Q: What does LDA give for Si5GeSb8 [Cc]?
A: The heat of formation is 0.32 eV/atom.

Task: estimate the PBE result for Ge2ScGa3S8 [C222].
Answer: heat of formation -0.57 eV/atom

Q: What does PBE give for MnCr2P3 [P-3m1] (remark: doubtful: it includes the strain energy of another functional's geometry)?
A: The heat of formation is -0.50 eV/atom.

Task: estimate the PET-OMat-S (machine-learned potential) result for Ga4YN5 [R-3m].
Answer: heat of formation -0.30 eV/atom